Calculated properties

Formula  Case  Theory  Shortest C(adsorbate)-Ni(surface) bond length [Å]  Largest change in C-O bond length on adsorption [Å]
CO on clean Ni(100)  adsorbed without dissociation, 1.04/nm²  r2SCAN+rVV10  2.02  0.071